{"compound": "phosphorene on SnSe2", "method": "r2SCAN+rVV10 with HSE06 band edges", "remark": "unreliable, as it has next to no gap; this method failed a lab check: barrier for holes", "valence band offset Ev(SnSe2) − Ev(phosphorene) [eV]": -0.971}